DFT results

Calculations on HfSi in Cmmm with DFT-PBEsol (remark: without LO-TO splitting) yield a highest optical phonon frequency at Γ of 318 cm^-1. Calculations on LiSbSe2 in R-3m with DFT-PBE (remark: without LO-TO splitting) yield a highest optical phonon frequency at Γ of 232 cm^-1.